First-principles data

Formula  Space group  Case  Functional  Remark  Result
HfZrTi2N4  C2/m  neutral Zr vacancy, 32-atom cell  r²SCAN  -  mean outward shift of the defect site's first shell of neighbours 0.051 Å; largest shift of a host atom 0.143 Å
PtAgMg  Imma  -  MACE-MPA-0 (machine-learned potential)  -  volume 18.5 Å³ per atom
Ga2Al2P3As  Pmm2  neutral Al-on-P antisite (site 1 of 2), 32-atom cell  PBEsol+D3  doubtful  net spin moment of the cell 0.233 μB; largest spin moment on one atom 0.070 μB
BeCd2Te3  P3m1  Bi_{Te} defect (next to 3 Be and 1 Cd), 1 in 12  SevenNet-0 (machine-learned potential)  -  substitution energy 1.42 eV
Janus PtSSe  -  2D form, 2 layers  r²SCAN  doubtful  ionization energy 5.94 eV
strontium dichloride (SrCl2)  Pnnm  (100) surface plane, 9.9 Å film  HSE06@PBE  -  ionization energy 8.46 eV
MoRu  P-6m2  -  r²SCAN+SOC  -  density of states within about 0.2 eV of the Fermi level 0.842 states/eV per atom; mean Fermi velocity 5.254 10⁵ m/s
ordered Cd0.5Hg0.5Te(100)  Pmn21  4.6 Å film  TPSS  -  theoretical smallest direct gap 2.048 eV